r2SCAN+rVV10 run on rock-salt KF(100)/rhombohedral LiCoO2(10-14) finished: ideal work of separation (W_sep) = 0.530 J/m^2, shortest interatomic distance across the interface = 1.99 Å, interface dipole potential step ΔV = -1.76 eV
r2SCAN+rVV10 run on rock-salt LiH(100)/tetragonal BaTiO3(100) finished: ideal work of separation (W_sep) = 1.54 J/m^2, shortest interatomic distance across the interface = 1.95 Å, interface dipole potential step ΔV = -0.426 eV
r2SCAN+rVV10 run on P42/mnm ZnF2(100) on P-43m Cu3NbSe4(110) finished: ideal work of separation (W_sep) = 0.584 J/m^2, shortest interatomic distance across the interface = 1.91 Å, interface dipole potential step ΔV = 0.506 eV
r2SCAN+rVV10 run on cubic ScAl3(111)/trigonal NiTe2(0001) finished: ideal work of separation (W_sep) = 1.24 J/m^2, shortest interatomic distance across the interface = 2.75 Å, Φ(ScAl3) − Φ(NiTe2) = -0.315 eV
r2SCAN+rVV10 run on fcc Ag(111)/tetragonal Nb3Si(110) finished: ideal work of separation (W_sep) = 3.14 J/m^2, shortest interatomic distance across the interface = 2.81 Å, Φ(Ag) − Φ(Nb3Si) = -0.0875 eV
r2SCAN+rVV10 run on P42/mnm RuO2(100) on Pm-3m NdHg(110) finished: ideal work of separation (W_sep) = 3.34 J/m^2, shortest interatomic distance across the interface = 2.25 Å, Φ(RuO2) − Φ(NdHg) = 2.31 eV
r2SCAN+rVV10 run on tetragonal SnO(001)/hexagonal BeO(10-10) finished: ideal work of separation (W_sep) = 0.281 J/m^2, shortest interatomic distance across the interface = 3.13 Å, interface dipole potential step ΔV = -0.206 eV
r2SCAN+rVV10 run on Cu(111)/SnO2-terminated BaSnO3(001) (remark: this method failed a lab check: a work of adhesion's change between two substrates) finished: separation work = 1.54 J/m^2, W_adh (upper limit 2 × metal surface energy) = 1.54 J/m^2, angle of contact = 99.6 deg